First-principles data

[DFT-r2SCAN] monoclinic rhenium manganese germanide ReMnGe2 in P21: net magnetic moment = 0.0 μB per atom